First-principles data

PBEsol gives the Au adatom on Au-terminated fluorite AuAl2(100) (ideal cut, lowest-energy termination) (remark: the same calculation in r2SCAN missed its lab check on pure metals' adatoms; its lowest form is Al vacancy plus Al adatom plus Au adatom; this ideal face wouldn't be stable in equilibrium) an energy barrier to migration of 1.12 eV and a migration barrier counted from the lowest metastable state on its path of 1.00 eV.

PBEsol gives Hf₀.₅Zr₀.₅O₂ in the tetragonal P42/nmc phase (clamped to the polar phase's (111) plane at 0% biaxial strain, in its own lowest orientation, one quasi-random Hf16Zr16O64 cell) (remark: not checked against measurements) a shortest lattice parameter of the pseudocubic cell of 5.055 Å, an intermediate pseudo-cubic cell parameter of 5.056 Å and a maximum pseudocubic lattice parameter of 5.184 Å.